| Formula | Symmetry | Theory | Remark | Total-energy difference E − E_Pa-3 [meV per atom] |
|---|---|---|---|---|
| stishovite (silicon(IV) oxide) | P42/mnm, tetragonal | MACE-MPA-0 (machine-learned potential) | - | -369.1 |
| carbon dioxide | Pbcn, orthorhombic | LDA | doubtful: it includes the strain energy of another functional's geometry | 14.91 |